Computed values

At the r²SCAN level, a Pb-for-Na substitution in NaTl$_2$MnCl$_6$ [#87] (1 in 5) shows a lattice constant a of 7.006 Å, a lattice constant c of 10.76 Å, a mean distance from the doped site to its 6 nearest neighbours of 2.798 Å and a change in volume per atom of 2.410 %.
According to HSE, the (010) surface of BaPdIn [C2/m] (7.1 Å film) has a computed band gap of 0.00 eV.
At the GGA-PBEsol level, Li at a substitutional site in hcp aluminum (2.78% Li) (remark: doubtful) shows a density of states within about 0.4 eV of the Fermi level of 0.381 states/eV per atom.
At the vdW-DF level, a neutral Cd interstitial in CdHgSe2 [I-42d] (32-atom cell, from the pure elements) (remark: doubtful: it includes the strain energy of another functional's geometry) shows a formation energy of 1.58 eV.
At the HSE level, a (010) film of AgOF (about 10 Å thick (on the ordered crystal's own axes)) (remark: doubtful: the cell's symmetry or starting geometry may have kept it from a lower structure) shows a computed band gap of 0.74 eV.
According to rVV10, HfSnSe$_4$ [#2] (remark: doubtful: it relaxed to a cell whose proportions differ from the given one's by over 8%) has a density of states within about 0.4 eV of the Fermi level of 0.383 states/eV per atom, a shear modulus (Hill average) of 13.45 GPa, a Young's modulus (Hill average) of 35.64 GPa and a Poisson's ratio (Hill average) of 0.324.
According to HSE, La2Lu4IrTe2 [Amm2] has a density of states within about 0.4 eV of the Fermi level of 0.632 states/eV per atom and a highest zone-centre vibration of the computed cell of 144.2 cm⁻¹.
According to r²SCAN, Hg$_5$Zn$_3$Te$_8$ [#1] has a computed gap between filled and empty levels of 0.157 eV.
According to HSE, a (11$\bar{2}$0) slab of Ga$_3$AlP$_2$Sb$_2$ [#156] (4.1 Å film) has an electron affinity of 3.61 eV.
According to r²SCAN+D3(BJ), Hf3AuCu2Zn3 [P31m] has a density of states within about 0.4 eV of the Fermi level of 0.533 states/eV per atom.
At the HSE level, a (110) slab of Heusler YAu$_2$In [#225] (9.7 Å film) shows a computed band gap of 0.00 eV.
At the r²SCAN+D3(BJ)+SOC level, the neutral S vacancy in HfZrCS [#164] (32-atom cell) shows a density of states within about 0.4 eV of the Fermi level of 0.250 states/eV per atom.